gaseous ZnMe(hfac) (name: (hexafluoroacetylacetonato)(methyl)zinc) was studied in binary-encounter-Bethe (BEB) theory on G0W0 levels//ωB97X-D3(BJ) (remark: not checked against measurements), where its kiz (Maxwellian, Te = 2 eV) equals 2.3e-16 m³/s, its kiz (Maxwellian, Te = 3 eV) equals 2.3e-15 m³/s, its kiz (Maxwellian, Te = 5 eV) equals 1.8e-14 m³/s and its kiz (Maxwellian, Te = 10 eV) equals 1.1e-13 m³/s.

gaseous InH2(OSiMe3) (name: dihydrido(trimethylsiloxo)indium) was studied in binary-encounter-Bethe (BEB) theory on G0W0 levels//ωB97X-D3(BJ) (remark: not checked against measurements), where its kiz (Maxwellian, Te = 2 eV) equals 4.2e-16 m³/s, its kiz (Maxwellian, Te = 3 eV) equals 3.7e-15 m³/s, its kiz (Maxwellian, Te = 5 eV) equals 2.6e-14 m³/s and its kiz (Maxwellian, Te = 10 eV) equals 1.4e-13 m³/s.

gaseous [AlH3]2 (name: aluminium trihydride dimer) was studied in binary-encounter-Bethe (BEB) theory on G0W0 levels//ωB97X-D3(BJ) (remark: not checked against measurements), where its kiz (Maxwellian, Te = 2 eV) equals 2e-16 m³/s, its kiz (Maxwellian, Te = 3 eV) equals 1.9e-15 m³/s, its kiz (Maxwellian, Te = 5 eV) equals 1.4e-14 m³/s and its kiz (Maxwellian, Te = 10 eV) equals 7.1e-14 m³/s.

gaseous BCl2(NEt2) (name: dichloro(diethylamino)borane) was studied in binary-encounter-Bethe (BEB) theory on G0W0 levels//ωB97X-D3(BJ) (remark: not checked against measurements), where its kiz (Maxwellian, Te = 2 eV) equals 3.8e-16 m³/s, its kiz (Maxwellian, Te = 3 eV) equals 3.6e-15 m³/s, its kiz (Maxwellian, Te = 5 eV) equals 2.6e-14 m³/s and its kiz (Maxwellian, Te = 10 eV) equals 1.5e-13 m³/s.

Within binary-encounter-Bethe (BEB) theory on G0W0 levels//ωB97X-D3(BJ), gaseous CH2SH (name: sulfanylmethyl radical) (remark: not checked against measurements) is found to have a kiz (Maxwellian, Te = 2 eV) of 3.8e-16 m³/s, a kiz (Maxwellian, Te = 3 eV) of 2.3e-15 m³/s, a kiz (Maxwellian, Te = 5 eV) of 1.2e-14 m³/s and a kiz (Maxwellian, Te = 10 eV) of 5.7e-14 m³/s.

Within binary-encounter-Bethe (BEB) theory on Hartree-Fock orbitals with an ωB97M-V threshold, gaseous MnCp(CO)2(NCMe) (name: (acetonitrile)dicarbonyl(cyclopentadienyl)manganese) (remark: not checked against measurements) is found to have a kiz (Maxwellian, Te = 2 eV) of 1.3e-15 m³/s, a kiz (Maxwellian, Te = 3 eV) of 6.7e-15 m³/s, a kiz (Maxwellian, Te = 5 eV) of 3.4e-14 m³/s and a kiz (Maxwellian, Te = 10 eV) of 1.7e-13 m³/s.

Within binary-encounter-Bethe (BEB) theory on G0W0 levels//ωB97X-D3(BJ), gaseous TiMeCl (name: chloro(methyl)titanium) (remark: not checked against measurements) is found to have a kiz (Maxwellian, Te = 2 eV) of 5.3e-16 m³/s, a kiz (Maxwellian, Te = 3 eV) of 3.6e-15 m³/s, a kiz (Maxwellian, Te = 5 eV) of 2e-14 m³/s and a kiz (Maxwellian, Te = 10 eV) of 9.2e-14 m³/s.

Within binary-encounter-Bethe (BEB) theory on G0W0 levels//ωB97X-D3(BJ), gaseous TiHF (name: fluorohydridotitanium) (remark: not checked against measurements) is found to have a kiz (Maxwellian, Te = 2 eV) of 3.4e-16 m³/s, a kiz (Maxwellian, Te = 3 eV) of 2.1e-15 m³/s, a kiz (Maxwellian, Te = 5 eV) of 1.1e-14 m³/s and a kiz (Maxwellian, Te = 10 eV) of 4.6e-14 m³/s.